Simulation summary

We ran r2SCAN+rVV10 on a surface O atom (bonded to Ga and In, and to Ta of the adsorbate; 0.4 Å below the adsorbate-free surface's top heavy atom) beside the adsorbed product of the step O-H* + O-Ta(NtBu)(NEt2)2* → (O)2Ta(NtBu)(NEt2)* + HNEt2 (earlier: Ta(NtBu)(NEt2)3 binds at O-H and loses NEt2 as HNEt2) on a-InGaZnO4 with OH coverage of 6.9 nm⁻² (surface coverage 0.86 nm⁻²) (remark: one small patch, and a learned potential made the glass; the surface is metastable, as it has a lower form; the product may have lower forms) and found that its bond length O-Ga is 1.94 Å, its bond length O-In is 2.09 Å and its bond length O-Ta (to the adsorbate) is 2.02 Å. When a surface O atom (bonded to Ga, and to Mo of the adsorbate; 1.0 Å above the adsorbate-free surface's top heavy atom) beside reacted MoF6 (split into F4Mo (on Ga and O) and 2 × F (on Ga)) on bare β-Ga2O3(010) (coverage 0.73 per nm²) is calculated with r2SCAN+rVV10 (remark: the surface is metastable, as it has a lower form; other products may be lower), the bond length O-Ga is 1.96 Å and the bond length O-Mo (to the adsorbate) is 1.75 Å.